According to DFT (r2SCAN), a neutral Y vacancy (3-fold site) in Y5Ir2Sb in Fmmm (32-atom cell) has an average nearest-neighbor outward relaxation at the defect site of 0.116 Å and a maximum host-atom displacement Δr_max of 0.464 Å.
According to PET-OMat-S (machine-learned potential), In3B2PAs4 in Imm2 (remark: without LO-TO splitting) has a maximum zone-center phonon frequency (no LO-TO splitting) of 547 1/cm.
At the DFT-PBEsol level, TiTa2NbC4 in I-4m2 shows a compression modulus of 321 GPa.
At the DFT-PBEsol level, the (11-20) surface of CoPt2Cu2 in R3m (8.0 Å film) shows a γ_surf of 2.21 J/m2.
According to hybrid DFT (HSE06), Tl incorporated on the In sublattice (Tl_In) in SrPt4In in F-43m (on 1 of 4 sublattice sites) has a N(E) within ~0.4 eV of EF of 0.275 states/eV per atom.
In the lab, MgGeO3 (phase not stated) shows a formation enthalpy of -1208.3 kJ/mol (298 K). According to SCAN, ilmenite-type MgGeO3 in R-3 (remark: doubtful: it includes the strain energy of another functional's geometry) has a formation energy from the elements of -2.41 eV/atom.
According to DFT (r2SCAN), Ni substituting for Pd in NbPdSi in Pnma (1 in 8) has a unit-cell parameter a of 6.432 Å, a cell length b of 3.743 Å, a unit cell dimension c of 7.407 Å, an average bond length at the dopant site (4 nearest neighbors) of 2.362 Å and a per-atom volume change ΔV/V0 of -1.328 %.
At the DFT-PBEsol level, Sc4AlInSe2 in P2/m shows a mean atomic volume of 21.1 Å³/atom.
According to DFT-PBEsol, the (11-20) face of LiBaInCl6 in P312 (t_film = 9.9 Å) has a γ_surf of 0.26 J/m2.
At the MS-PBEl level, Ba3InSb2O9 in P-3m1 shows a N(E) within ~0.4 eV of EF of 0.053 states/eV per atom.
At the OFR2 level, a neutral Fe monovacancy (V_Fe) (site 2 of 2) in Fe3RhSb8 in P2/m (simulation box of 24 atoms) shows a N(E) within ~0.4 eV of EF of 0.578 states/eV per atom, a spin polarization around the Fermi energy of -2.12 %, a total magnetization of the cell of 1.519 μB and a highest spin magnetic moment among all atomic sites of 0.665 μB.
At the DFT (r2SCAN) level, the (100) surface of Ag7Cu2 in P-1 (9.3 Å film) shows an average distance from each atom to its closest neighbor of 2.665 Å, a z_max − z_min of the slab's atomic positions of 8.632 Å and a smallest interatomic separation of 2.595 Å.
According to hybrid DFT (HSE06), a neutral In monovacancy (V_In) in a sheet of InSb2Se (simulation box of 36 atoms) has a N(E) within ~0.4 eV of EF of 0.309 states/eV per atom.
According to DFT (r2SCAN), As substituting for Se in a sheet of BiSeBr (1 in 12) has a total magnetization of the cell of 1 μB and a highest spin magnetic moment among all atomic sites of 0.366 μB.
According to optB88-vdW, Sb incorporated on the As sublattice (Sb_As) (next to 1 Al, 1 Ga and 2 In) in InGaAlAs3 in C2 (on 1 of 18 sublattice sites) (remark: doubtful: it includes the strain energy of another functional's geometry) has a substitutional energy of 0.61 eV.
At the hybrid DFT (HSE06) level, the (10-10) face of MnIr3Al2 in P-3m1 (t_film = 7.3 Å) (remark: doubtful: it includes the strain energy of another functional's geometry) shows a γ_surf of 2.88 J/m2.
At the DFT-PBEsol level, Mn2Cr3AlSe8 in R-3m shows a formation energy from the elements of -0.50 eV/atom.
At the vdW-DF2 level, BaNiO3 in P63mc shows a theoretical largest energy gap near the Fermi level of 1.227 eV and a theoretical E_LUMO − E_HOMO of 1.227 eV.
At the DFT-PBEsol level, the (100) face of In4GaNAs4 in I-4 (t_film = 4.5 Å) shows an electron affinity (EA) of 4.58 eV.
At the hybrid DFT (HSE06) level, the (100) face of Fe2Pd8Sb in C2/m (t_film = 13.3 Å) shows a work function Φ of 4.26 eV.
At the DFT (r2SCAN) level, CoRhF6 in R-3 shows a net magnetization of 0.50 μB/atom.
At the hybrid DFT (HSE06) level, Ga2Al3Sb2P3 in Cm shows a mean separation ⟨d⟩ between antimony and its 4 closest neighbors of 2.616 Å and a mean separation ⟨d⟩ between phosphorus and its 4 closest neighbors of 2.400 Å.
At the r²SCAN+D3(BJ)-ATM level, the (010) face of Na2PtS2 in Immm (t_film = 16.5 Å) shows a γ_surf of 0.67 J/m2.
At the r²SCAN+D3(BJ) level, Ge substituting for O in AgNCO in Cmcm (1 in 8) shows a unit-cell parameter a of 3.319 Å, a cell length b of 11.11 Å, a unit cell dimension c of 6.309 Å, a d_avg (doped site to nearest atom) of 1.990 Å and a per-atom volume change ΔV/V0 of -1.065 %.